A Zn atom (bonded to 3 O; to 4 O without the defect; 2.29 Å from the defect) at an O vacancy holding two H (charge 0; as two H on metals; the missing O was bonded to 4 Zn; nearest metals Zn at 1.7 Å, Zn at 2.0 Å, Zn at 2.1 Å, Zn at 2.6 Å and In at 3.1 Å) in amorphous InZnO_x (In/Zn = 1/5) was studied in LAK on r²SCAN geometries (remark: such values missed their lab check; a learned potential made the glass), where its ⁶⁷Zn quadrupolar coupling constant C_Q equals 50.0 MHz.